Simulation summary

* hexagonal germanium(IV) oxide, complex formed by Al incorporated on the Ge sublattice and P incorporated on the Ge sublattice, charge state +1, total spin 1/2, approximate point group C1: DD-PBE0 on HSE06 geometries (remark: HSE06, which gave the structure, may spread the hole too far) net spin on all the Al atoms -0.01 electrons, net spin on all the Ge atoms -0.01 electrons, net spin on all the O atoms 1.02 electrons, net spin on all the P atoms 0.00 electrons
* wurtzite aluminium nitride, complex formed by Sc incorporated on the Al sublattice and a N self-interstitial, q = +2, S = 1/2, approximate Cs symmetry: r²SCAN on HSE06 geometries net spin on all the Al atoms 0.07 electrons, net spin on all the N atoms 0.91 electrons, net spin on all the Sc atoms 0.02 electrons